Simulation summary

We ran PET-OMAD-S (machine-learned potential) on InGa3Al2Sb6 (Pmm2) and found that its arithmetic mean of the Voigt and Reuss shear moduli is 25.69 GPa, its VRH Young's modulus is 65.38 GPa, its Voigt-Reuss-Hill Poisson ratio ν_VRH is 0.273, its calculated Vickers hardness (empirical relation) is 3.879 GPa, its longitudinal wave velocity of the polycrystalline aggregate is 3.988 km/s and its isotropic aggregate VS is 2.230 km/s. We ran DFT-PBEsol on CsVOBr3Cl (P1) and found that its arithmetic mean of the Voigt and Reuss shear moduli is 3.82 GPa, its VRH Young's modulus is 9.90 GPa, its ω_max(Γ) of the simulation cell is 1046 cm^-1, its enthalpy of mixing ΔH_mix from the C2 end members CsVOCl4 and CsVOBr4 is -0.100 meV atom⁻¹, its Voigt-Reuss-Hill Poisson ratio ν_VRH is 0.296 and its longitudinal wave velocity of the polycrystalline aggregate is 1.872 km/s.